{"formula": "RaLaMgRuO6", "sg": "I-4", "xc": "r2SCAN", "La 5d orbital occupancy per atom": 1.1, "DOS-weighted average of E − E_VBM over occupied La 5d states [eV]": -3.11, "La 4f orbital occupancy per atom": 0.2, "DOS-weighted average of E − E_VBM over occupied La 4f states [eV]": -2.24, "Ru 4d orbital occupancy per atom": 5.6, "DOS-weighted average of E − E_VBM over occupied Ru 4d states [eV]": -4.11}
{"formula": "CaYFe2O6", "sg": "Pmn2_1", "xc": "r2SCAN+U shifted to the HSE06 gap", "calculated optical absorption onset relative to Eg [eV]": 0.29, "lowest photon energy with direct absorption coefficient α_dir ≥ 10 μm⁻¹ [eV]": 1.63, "ideal solar cell efficiency η (thickness L = 0.5 μm, direct absorption) [%]": 24.3}